Computed values

| Crystal | Space group | Case | Method | Remark | Highest optical phonon frequency at Γ [1/cm] |
|---|---|---|---|---|---|
| 1T-TaSe₂ | P-3m1 | uniaxial [11-20] strain of +1.6%, laterally clamped | BEEF-vdW | without LO-TO splitting | 253 |
| IrPrSi | P4/nmm | - | PET-OMat-S (machine-learned potential) | without LO-TO splitting | 345 |